| formula | symmetry | functional | bulk modulus [GPa] |
|---|---|---|---|
| SnGaNi12Fe2 | I4/mmm | PET-OMat-S (machine-learned potential) | 178 |
| MoNb | Pm-3m | PET-OMAD-S (machine-learned potential) | 201 |
| MoTa | C2/m | PET-OMAD-S (machine-learned potential) | 221 |
| TaLiF6 | P4_2/mcm | PET-MAD-S 1.6 (machine-learned potential) | 36 |